PBEsol on r2SCAN geometries run on H-capped Si(111) (one H per first-layer Si) functionalized with 7.8 Cl per nm² by displacement of H, recoil ejection of SiCl from the surface, outward momentum normal to the surface imparted to the entire SiCl moiety, attached via 3 Si–Si bonds with its Si lying 2.06 Å beneath the topmost atom, 1.15 nm² simulation cell, 0 K (remark: the same calculation in r2SCAN missed its lab check on differences between elements' cohesive energies) finished: ΔE for removal of neutral SiCl to infinity (all atoms frozen) = 5.94 eV